Calculated properties

According to PBE+D3(BJ), neutral interstitial O (O_i) in hexagonal WMoSe4 (P-6m2) (24-site supercell) has a max. displacement of host atoms of 0.361 Å.
At the PBEsol level, neutral interstitial F (F_i) in monoclinic Ca2Ti2MnO8 (C2/m) (26-site supercell) shows a max. displacement of host atoms of 0.369 Å.
According to PBE, neutral interstitial N (N_i) in trigonal InGaN2 (P3m1) (36-site supercell) has a max. displacement of host atoms of 0.557 Å.
At the PBEsol level, neutral interstitial S (S_i) in trigonal BaNa2S2 (P-3m1) (30-site supercell) shows a max. displacement of host atoms of 1.049 Å.
At the PBE level, neutral interstitial H (H_i) in rhombohedral InGaAl2O6 (R3) (40-site supercell) shows a max. displacement of host atoms of 0.298 Å.
At the r2SCAN level, neutral interstitial Ba (Ba_i) in monoclinic Ba3P4 (Cc) (28-site supercell) shows a max. displacement of host atoms of 1.947 Å.
According to LDA, a neutral N interstitial in ZrGe5N8 (R-3m) (28-atom cell) has a max. displacement of host atoms of 0.492 Å.
At the PBE level, neutral interstitial B (B_i) in orthorhombic ZrTi3N4 (Cmmm) (32-site supercell) shows a max. displacement of host atoms of 1.363 Å.
According to PBEsol, neutral interstitial O (O_i) in CuAu-ordered GaAlN2 (32-site supercell) has a max. displacement of host atoms of 0.590 Å.
At the r2SCAN level, neutral interstitial Ti (Ti_i) in tetragonal Ba2TiPbO6 (P4mm) (30-site supercell) shows a max. displacement of host atoms of 2.892 Å.
At the PBEsol level, neutral interstitial O (O_i) in monoclinic Zn3CdSn2O8 (Pm) (28-site supercell) shows a max. displacement of host atoms of 0.675 Å.
At the PBEsol level, neutral Al on the Ga site (Al_Ga) in trigonal GaAlNAs (P3m1) (36-site supercell) shows a max. displacement of host atoms of 0.037 Å.
At the PBE level, neutral interstitial H (H_i) in trigonal SnGe13Si2 (P3m1) (64-site supercell) shows a max. displacement of host atoms of 0.586 Å.
At the PBEsol level, neutral interstitial N (N_i) in cubic Cs2CuF6 (Fm-3m) (36-site supercell) shows a max. displacement of host atoms of 1.012 Å.
According to PBE, neutral interstitial H (H_i) in monoclinic ScGaN2 (Cm) (biaxially strained by +1% in the (11-20) plane, cell of 32 atoms) has a max. displacement of host atoms of 0.918 Å.
At the PBEsol level, neutral interstitial N (N_i) in tetragonal GaAl3N4 (P-42m) (biaxially strained by -3% in the (001) plane, cell of 32 atoms) shows a max. displacement of host atoms of 0.668 Å.
At the r2SCAN level, neutral interstitial Fe (Fe_i) in C16 Zr2Fe (24-site supercell) shows a max. displacement of host atoms of 0.264 Å.
At the PBE+D3(BJ) level, neutral interstitial H (H_i) in hexagonal NbMoS4 (P-6m2) (24-site supercell) shows a max. displacement of host atoms of 0.037 Å.
At the PBEsol level, neutral interstitial Ge (Ge_i) in monoclinic GeSiN2O (Cm) (30-site supercell) shows a max. displacement of host atoms of 0.881 Å.
According to PBEsol, a neutral H interstitial in TaNbN2 (P-6m2) (36-atom cell) has a max. displacement of host atoms of 0.060 Å.
According to PBE, neutral interstitial Br (Br_i) in trigonal KInBr2 (P-3m1) (36-site supercell) has a max. displacement of host atoms of 0.729 Å.
At the PBE+D3(BJ) level, neutral interstitial F (F_i) in hexagonal WMo3Se8 (P-6m2) (36-site supercell) shows a max. displacement of host atoms of 1.427 Å.
At the PBE+D3(BJ) level, neutral interstitial Li (Li_i) in trigonal WMoS3Se (P3m1) (24-site supercell) shows a max. displacement of host atoms of 0.077 Å.
According to r2SCAN, neutral interstitial F (F_i) in monoclinic AlGaB4N6 (Pm) (24-site supercell) has a max. displacement of host atoms of 0.154 Å.
According to PBE, neutral interstitial O (O_i) in zincite (ZnO) (36-site supercell) has a max. displacement of host atoms of 0.765 Å.
According to r2SCAN, neutral interstitial H (H_i) in half-Heusler TiCoSb (F-43m) (24-site supercell) has a max. displacement of host atoms of 0.113 Å.
According to PBEsol, neutral interstitial Cs (Cs_i) in orthorhombic Cs2PbO3 (Cmcm) (36-site supercell) has a max. displacement of host atoms of 1.138 Å.
At the PBEsol level, a neutral Li interstitial in InGa5Al2N8 (I-4m2) (32-atom cell) shows a max. displacement of host atoms of 0.133 Å.
At the r2SCAN level, neutral interstitial H (H_i) in trigonal Cd5HgS5Se (P31m) (36-site supercell) shows a max. displacement of host atoms of 0.506 Å.
According to PBEsol, neutral interstitial O (O_i) in monoclinic LuScSi2O7 (C2) (33-site supercell) has a max. displacement of host atoms of 0.963 Å.
At the r2SCAN level, neutral interstitial Sc (Sc_i) in trigonal InGaSc2N4 (P3m1) (32-site supercell) shows a max. displacement of host atoms of 1.795 Å.
At the PBEsol level, a neutral H interstitial in Se (P3121) (27-atom cell) shows a max. displacement of host atoms of 0.388 Å.